Computed values

crystal & space group & system & method & remark & O 1s core-level binding energy shift relative to the average over O sites in the perfect crystal [eV] \\
\hline
indium gallium zinc oxide (InGaZnO$_{4}$) & P2/m & pair made of aluminum at the zinc position and the oxygen self-interstitial, Ga and Zn ordered in rows, charge -1, on the O site with 2 Ga at 1.89 to 1.90 Å and 2 Zn at 1.99 to 2.34 Å, atom: O with 1 Al at 1.76 Å, 1 Ga at 1.79 Å and 1 Zn at 2.04 Å, part of the defect & HSE06 ΔSCF on r2SCAN geometries & such values missed their lab check & -1.79 \\